Within HSE06-D3(BJ)//r2SCAN+rVV10, the etch step (*Ge)GeH2F → *GeF + GeH2(g) (GeH2 leaving) on (111) surface of germanium with every outermost atom terminated by a single hydrogen atom (1.25 nm² supercell) (remark: its k-points omit Γ, so the gap may be too wide) is found to have a calculated gap of the thin slab with its surface states (before the step) of 1.82 eV, a highest occupied level of the slab (before the step, relative to vacuum) of -5.00 eV, a lowest unoccupied level of the slab (before the step, relative to vacuum) of -3.18 eV, a calculated gap of the thin slab with its surface states (after the step, with any gaseous product gone) of 1.81 eV, a highest occupied level of the slab (after the step, with any gaseous product gone, relative to vacuum) of -5.17 eV and a lowest unoccupied level of the slab (after the step, with any gaseous product gone, relative to vacuum) of -3.36 eV.
Within CCSD(T)//ωB97X-D3(BJ), the protonolysis reaction AlH(CH3)2(g) + CH3CH2OH(g) → Al(CH3CH2O)(CH3)2(g) + H2(g) is found to have a reaction enthalpy at 298 K of -134.8 kJ/mol.
the S_Si–H complex near the Si(001)/Si3N4 interface (3.3 Å deep in Si, measured from interface 1) was studied in TASK (remark: one site in one model; shallow levels aren't counted; includes a wider rearrangement of the stack), where its stable charge with the Fermi level at the VBM of Si equals 1 e and its stable charge with the Fermi level at the CBM of Si equals -1 e.
Within r2SCAN on HSE06 geometries, C on Al's site next to Ga on Al's site in α-Al2O3 [R-3c] (charge +3, spin 1, about C1 symmetry, nucleus: Ga with 5 O at 1.84 to 2.11 Å, part of the defect, 3.36 Å from the atom with the most spin) is found to have a quadrupole coupling eQVzz/h of ⁶⁹Ga of 27.2 MHz and a net spin on the atom (in its Voronoi cell) of 0.000 electrons.
Within PBE0-D3(BJ)//ωB97X-D3(BJ), the entrance-channel complex of the gas-phase NiHCl + SiH4 → NiH2 + SiH3Cl exchange reaction (2S+1 = 3) (remark: not checked against measurements) is found to have an enthalpy at 298 K relative to the separated reactants of -36.2 kJ/mol.
the elementary step CHNH* + * → CNH* + H* on NiAl(100) with Al termination was studied in RPBE//rev-vdW-DF2 (remark: not checked against measurements), where its reaction energy (each species adsorbed separately) equals 0.66 eV.
MoH2(EtCp)2 adsorbed on Mo(110) precovered with 1.7 (EtCp) per nm² (1.75 nm² surface supercell) was studied in rev-vdW-DF2 (remark: this method missed its lab check on clean surfaces; an adsorbate's ring lies on the surface, and has nearly left its metal), where its adsorption energy (negative if bound) equals -3.94 eV.
Within LAK on r2SCAN geometries, an H atom (neighbours Ga at 1.60 Å (which has 3 O), Ga at 2.07 Å (3 O); nearest O at 2.62 and 2.81 Å) at an O vacancy holding one H (charge 0; as H on metal; the missing O was bonded to 2 Ga and 1 Zn; nearest metals Ga at 1.8 Å, Ga at 1.9 Å, Zn at 2.1 Å, Zn at 3.5 Å and In at 3.7 Å) in amorphous In-Ga-Zn oxide (In:Ga:Zn = 1:4:1) (remark: not checked against measurements; a learned potential made the glass; it may ionize in a larger cell; this form is never the stable one in HSE06) is found to have an isotropic ¹H hyperfine coupling of -42.7 MHz, a principal ¹H hyperfine value (smallest in size) of -11.2 MHz, a principal ¹H hyperfine value (middle in size) of -58.5 MHz and a principal ¹H hyperfine value (largest in size) of -58.5 MHz.
The reaction O-SiMe3* + Zr(NMe2)4 → O-Zr(NMe2)3* + SiMe3(NMe2) (inhibitor's displacement; following O-H* + SiMe3(NMe2) → O-SiMe3* + HNMe2; the grafted Si is bonded to one O of the surface) on hydroxylated α-cristobalite SiO2(101) with 4.9 single silanols per nm² (surface cell area 1.63 nm²) was studied in r2SCAN+rVV10 (remark: not checked against measurements; includes a rearrangement after desorption; other bonds change too), where its desorption energy of the gaseous product equals -0.65 eV.
the second TS in the aqueous Ta-O bond-breaking reaction between HF and the TaO(OH)2-OTaO(OH)2 cluster model of Ta2O5 (4 further explicit waters, etchant at 1 mol/L, a path on which the metal first binds the new group; at this point: 2 H transfers) was studied in B3LYP-D4/C-PCM, where its Ta-O distance (bond to the leaving group) equals 2.069 Å and its magnitude of the imaginary frequency equals 538 cm-1.
Ca migration by the vacancy mechanism in TaC [Fm-3m] (on Ta's site, paired with a vacancy of Ta) was studied in RPBE on r2SCAN geometries (remark: the same calculation in r2SCAN missed its lab check; a saddle isn't fully relaxed), where its activation energy of diffusion at a fixed vacancy concentration equals 5.38 eV.
Rhenium on the cadmium site in cadmium telluride (net magnetization 4 μB (q = +1), 5 μB (q = 0), metastable geometry for q = +1) was studied in HSE06 + one-dimensional multiphonon theory (remark: from an extrapolated curve; other routes probably dominate; such values missed their lab check badly, and real capture can be far faster), where its direct multiphonon capture cross-section at 300 K (electron capture at charge +1) equals 8.6e-22 cm², its direct multiphonon capture cross-section at 150 K (electron capture at charge +1) equals 1.7e-24 cm², its direct multiphonon capture cross-section at 450 K (electron capture at charge +1) equals 7.9e-21 cm², its direct multiphonon capture coefficient at 300 K (electron capture at charge +1) equals 3.2e-14 cm³/s and its activation energy of the capture cross-section near 300 K (electron capture at charge +1) equals 0.17 eV.
Within r2SCAN+rVV10, hexafluorobutadiene adsorbed on bare monoclinic HfO2(001) (non-dissociative adsorption, θ = 0.95 nm⁻²) (remark: the surface is metastable, as it has a lower form; at best metastable, as a reacted form is lower in r2SCAN+rVV10; a bond of the surface opens) is found to have a net Bader charge on the adsorbate of -0.16 e and a vacuum level shift on adsorption of 0.03 eV.
Within HSE06, an N dangling bond (backed by two Si) with added H near the interface of Si3N4 on the polar faces of Al0.25Ga0.75N (2.6 Å into the amorphous Si3N4 from interface 2, the N face, (000-1), of Al0.25Ga0.75N against Si3N4) (remark: one site in one model; shallow levels aren't counted; a lower structure may be missing; a form with H as a separate proton is probably lower) is found to have a stable charge across the gap of Al0.25Ga0.75N of 0.00 e.
Within DD-PBE0 on HSE06 geometries, Co on Zr's site in monoclinic ZrO2 [P21/c] (charge +1, spin 2, about C1 symmetry, nucleus: O with 1 Co at 1.94 Å and 3 Zr at 2.23 to 2.35 Å, 1.94 Å from the atom with the most spin) (remark: a lower, rearranged state exists; the ground state is unsure) is found to have an isotropic ¹⁷O hyperfine coupling a of -3.67 MHz, an axial ¹⁷O hyperfine coupling b (A∥ = a + 2b) of 1.50 MHz, a quadrupole coupling eQVzz/h of ¹⁷O of -4.68 MHz and a net spin on the atom (in its Voronoi cell) of 0.033 electrons.
Zirconium on the aluminum site in Al3Ni2 [P-3m1, #164] (most stable of the symmetry-inequivalent sites) was studied in optB86b-vdW on r2SCAN geometries (remark: not checked against measurements), where its solution energy (against bulk Zr and bulk Al) equals 1.13 eV.